Simulation summary

formula; symmetry; case; measured; theory; calculated bandgap energy [eV]
indium metal (In); P6_3/mmc, no. 194; (10-10) facet, slab thickness = 8.7 Å; bulk In (phase not stated): band gap 0 eV (a metal, no gap); PBE+D3; 0.0